First-principles data

Within r2SCAN+rVV10, bis(cyclopentadienyl)dimethylhafnium adsorbed on a full inhibitor layer of (dimethylamino)trimethylsilane (bound by SiMe3(NMe2) → SiC5H14N* + ½ H2; 2.0 per nm²) on pristine W(110) (A = 1.48 nm² per cell) (remark: not checked against measurements) is found to have a molecular adsorption energy, E(surface + molecule) − E(surface) − E(molecule) of -0.65 eV.
Hexamethyldisilazane adsorbed on methylated amorphous SiO2 (a model of SiOCH), with 2.8 Si-CH3 and 1.4 OH per nm² (1.45 nm² cell) was studied in r2SCAN+rVV10 (remark: not checked against measurements; one patch of a glass that a learned potential made; the slab may have a lower form), where its molecular adsorption energy, E(surface + molecule) − E(surface) − E(molecule) equals -0.98 eV.
(tert-butylimido)tris(dimethylamido)tantalum adsorbed on a full inhibitor layer of aniline (bound by aniline → C6H6N* + ½ H2; 1.9 per nm²), less one molecule per cell, on bare Ru(0001) (1.57 nm² cell) was studied in r2SCAN+rVV10 (remark: not checked against measurements), where its molecular adsorption energy, E(surface + molecule) − E(surface) − E(molecule) equals -3.08 eV.
(cyclopentadienyl)tris(dimethylamido)hafnium adsorbed on a full inhibitor layer of butylamine (bound by BuNH2 → C4H10N* + ½ H2; 6.1 per nm²) on bare Cu(111) (1.48 nm² cell) was studied in r2SCAN+rVV10 (remark: not checked against measurements), where its molecular adsorption energy, E(surface + molecule) − E(surface) − E(molecule) equals -0.48 eV.
Within r2SCAN+rVV10, MoCl5 adsorbed on a full inhibitor layer of trichloro(propyl)silane (bound by Si(nPr)Cl3 → SiC3H7Cl2* + Cl*; 1.7 per nm²), less one molecule per cell, on clean (100)-oriented TiN surface (A = 1.78 nm² per cell) (remark: not checked against measurements; its electronic state is in doubt) is found to have a molecular adsorption energy, E(surface + molecule) − E(surface) − E(molecule) of -5.77 eV.
Within ωB97M-V//r2SCAN+rVV10, 1,2-ethanedithiol adsorbed on amorphous Si<sub>3</sub>N<sub>4</sub> with surface densities of 4.3 NH<sub>2</sub> and 4.3 NH per nm² (A = 1.16 nm² per cell) (remark: not checked against measurements; one patch of a glass that a learned potential made; the slab has a lower form) is found to have a molecular adsorption energy, E(surface + molecule) − E(surface) − E(molecule) of -0.82 eV.
Within r2SCAN+rVV10, MoCl5 adsorbed on a full inhibitor layer of 1,2,4-triazole (bound by triazole + OH* → C2H2N3* + H2O; 2.7 per nm²), less one molecule per cell, on a-Al<sub>2</sub>O<sub>3</sub> with an OH site density of 7.2 sites/nm² (A = 1.11 nm² per cell) (remark: not checked against measurements; includes a rearrangement of the surface; one patch of a glass that a learned potential made; the slab has a lower form) is found to have a molecular adsorption energy, E(surface + molecule) − E(surface) − E(molecule) of -1.75 eV.
Within rev-vdW-DF2//r2SCAN+rVV10, (diisopropylamino)silane adsorbed on a full inhibitor layer of aniline (bound by aniline → C6H6N* + ½ H2; 2.6 per nm²) on pristine Mo(110) (A = 1.54 nm² per cell) (remark: not checked against measurements) is found to have a molecular adsorption energy, E(surface + molecule) − E(surface) − E(molecule) of -0.53 eV.